Computed values

Task: estimate the PBEsol result for IrCu7 [P4/mmm] (-1.5% uniaxial strain along [110]).
Answer: a-axis length 3.599 angstrom, c lattice constant 7.282 angstrom, ρ_calc 11.22 g cm⁻³, mean nearest-neighbor separation 2.527 angstrom, min. Ir–1NN distance 2.528 angstrom and longest Ir–neighbour distance in the first coordination sphere 2.593 angstrom

Task: estimate the PBE+U result for SrNi₂Nb₂O₉ [Aea2, No. 41].
Answer: a-axis length 5.674 angstrom, unit-cell parameter b 26.53 angstrom and c lattice constant 5.544 angstrom

Q: What does PBEsol give for HfSnSe₄ [P4̄m2, No. 115] (2 GPa)?
A: The a-axis length is 4.522 angstrom, the c lattice constant is 6.930 angstrom, the ρ_calc is 7.184 g cm⁻³, the mean nearest-neighbor separation is 2.633 angstrom, the min. Hf–1NN distance is 2.583 angstrom and the longest Hf–neighbour distance in the first coordination sphere is 2.583 angstrom.

Task: estimate the PBE result for Mg₃Mn₃In₂ [C2, No. 5].
Answer: a-axis length 10.53 angstrom, unit-cell parameter b 5.959 angstrom, c lattice constant 10.16 angstrom and β (conventional cell) 109.7 deg

Q: What does rev-vdW-DF2 give for TiSn₃S₃Se₅ [P3m1, No. 156]?
A: The a-axis length is 3.729 angstrom, the c lattice constant is 23.98 angstrom, the ρ_calc is 5.148 g cm⁻³ and the mean nearest-neighbor separation is 2.630 angstrom.

Q: What does PBE give for Tl₃AsSe₂S [Cm, No. 8] (under uniaxial strain of +0.8% in the [001] direction)?
A: The a-axis length is 7.855 angstrom, the unit-cell parameter b is 10.07 angstrom, the c lattice constant is 6.422 angstrom, the ρ_calc is 6.679 g cm⁻³, the mean nearest-neighbor separation is 2.640 angstrom and the min. Tl–1NN distance is 3.006 angstrom.

Task: estimate the PBE result for Be₂NiZnAl₂ [Pm, No. 6] (12 GPa).
Answer: a-axis length 5.367 angstrom, unit-cell parameter b 4.702 angstrom, c lattice constant 6.204 angstrom, ρ_calc 4.544 g cm⁻³ and mean nearest-neighbor separation 2.216 angstrom

Q: What does PBE give for TaNbSe₅ [Pm, No. 6]?
A: The a-axis length is 5.167 angstrom, the unit-cell parameter b is 5.009 angstrom, the c lattice constant is 8.187 angstrom, the ρ_calc is 5.521 g cm⁻³, the mean nearest-neighbor separation is 2.517 angstrom and the β (conventional cell) is 108.3 deg.